tetragonal Cd1 Ge1 Na2 O4 (I-4, #82) / rMGGAC / electron effective mass m* 0.38 mₑ